First-principles data

Calculations on Bi in +1.5% strained Si(001) in the presence of Sb (Δμ = −0.46 eV) with r2SCAN yield a surface formation energy of 0.761 J m⁻², a clearing chemical potential of -1.11 eV, a mean surface stress of 0.00558 N/m, a distance from a phase boundary of 0.63 eV and an energy of segregation of -1.95 eV.